Computed values

| Compound | System | Functional | Nearest-neighbour distance d_NN of P (neighbour: S), charge +3 [angstrom] | off-centre displacement of the P atom at charge +3 [angstrom] |
|---|---|---|---|---|
| zinc-blende cadmium sulfide | P_Cd | r²SCAN | 2.08 | 0.01 |